Q: What does r²SCAN give for Zn2SiO4 [Pbca]?
A: The mean on site force constant (Zn) is 183 N/m, the mean on site force constant (Si) is 711 N/m and the mean on site force constant (O) is 301 N/m.

Q: What does r²SCAN give for Ag4MnGe2S7 [Cc]?
A: The mean on site force constant (Ag) is 45 N/m, the mean on site force constant (Mn) is 99 N/m, the mean on site force constant (Ge) is 238 N/m and the mean on site force constant (S) is 136 N/m.

Task: estimate the r²SCAN result for alpha-quartz-type BAsO4.
Answer: mean on site force constant (B) 450 N/m, mean on site force constant (As) 818 N/m and mean on site force constant (O) 364 N/m

Task: estimate the r²SCAN+rVV10 result for orpiment (As2S3).
Answer: mean on site force constant (As) 178 N/m and mean on site force constant (S) 130 N/m

Task: estimate the r²SCAN result for Ca2FeN2 [C2/m].
Answer: mean on site force constant (Ca) 121 N/m, mean on site force constant (Fe) 253 N/m and mean on site force constant (N) 173 N/m

Task: estimate the r²SCAN result for Na2Zn(OH)4 [P2_1/c].
Answer: mean on site force constant (Na) 59 N/m, mean on site force constant (Zn) 200 N/m, mean on site force constant (O) 351 N/m and mean on site force constant (H) 272 N/m

Task: estimate the r²SCAN+U+rVV10 result for BaCrSn2F8 [P-1].
Answer: mean on site force constant (Ba) 108 N/m, mean on site force constant (Cr) 254 N/m, mean on site force constant (Sn) 140 N/m and mean on site force constant (F) 86 N/m

Q: What does r²SCAN+rVV10 give for Ba3GaS4Br [Pnma]?
A: The mean on site force constant (Ba) is 65 N/m, the mean on site force constant (Ga) is 209 N/m, the mean on site force constant (S) is 103 N/m and the mean on site force constant (Br) is 46 N/m.